Calculations on wurtzite AlN with Sc on 41.7% of the cation sites ((0001) film at +2% biaxial strain, one quasi-random Al28Sc20N48 cell, lowest unconstrained path found for polarization reversal in 48 formula units) with r2SCAN (remark: not checked against measurements) yield a ferroelectric switching energy barrier of 36.1 meV per formula unit. With B2GP-PLYP-D3(BJ)//ωB97X-D3(BJ), we obtain for dissociative ionization of gaseous In(SH) to In + SH⁺ + 2 e⁻ by electron impact (remark: not checked against measurements) a 0 K thermochemical limit for the reaction of 13.52 eV. Calculations on the reaction H2O* + O* → 2 OH* on Ru(10-15) with optB88-vdW//rev-vdW-DF2 (remark: the same calculation in rev-vdW-DF2 missed its lab check; the barrier may be too low, as DFT didn't follow the whole path) yield a reaction barrier referenced to the separately adsorbed reactants of 0.45 eV. With DD-PBE0 on HSE06 geometries, we obtain for V_Al in theta-aluminum oxide (charge +2, spin 3/2, on the Al site with 4 O at a mean 1.77 Å, about C1 symmetry, nucleus: Al with 6 O at 1.78 to 2.10 Å, part of the defect, 3.49 Å from the atom with the most spin) (remark: a lower, rearranged state exists; the state is in doubt; the ground state is unsure; the isotropic part lacks core polarization) an isotropic hyperfine parameter a for ²⁷Al of -12.0 MHz and a ²⁷Al dipolar hyperfine coupling b (A_∥ = a_iso + 2b) of 0.51 MHz.